First-principles data

Crystal	Symmetry	System	Functional	Result
rhombohedral Cu1 In1 O6 Sn2	R3	ε_[0001] = -4.5%, uniaxial	DFT-LDA	average DOS within approximately ±0.2 eV of the Fermi level 0.735 states/eV per atom
MgCd2Zn2O5	I-4m2	+0.8% biaxial strain in the (001) plane	r²SCAN	volume 14 Å^3/atom